DFT results

formula, symmetry, theory, surface energy [J/m²]
(102) tetragonal CuHg2BSe4 surface, "I-4, no. 82", r2SCAN, 0.23